r²SCAN run on tetragonal LiZr3Ir4 (I4/mmm, #139) finished: theoretical band gap = 0.00 eV
r²SCAN run on tetragonal TiMnRu2 (P4/mmm, #123) finished: volume = 14.0 Å³ per atom
r²SCAN run on monoclinic Y3Pt4Ga2 (C2/m, #12) finished: unscreened plasma energy of free electrons = 3.96 eV, least unscreened plasma energy over polarisations = 2.84 eV, lowest plasmon = 12.92 eV, plasmonic quality −ε1/ε2 at 633 nm = 0.40, sunlight absorbed by an opaque piece = 40 %, daylight through a 10 nm film = 40 %
r2SCAN + SOC run on monoclinic Li4TiTe3O12 (P2, #3) finished: valence spin splitting = 3 meV, conduction spin splitting = 0.00 meV